Calculated properties

Within r²SCAN, ScIrGa3 in Pm-3m is found to have a bulk modulus B_0 of 138 GPa.
W2Nb4Ta3 in C2/m, #12 was studied in r²SCAN, where its bulk modulus B_0 equals 209 GPa.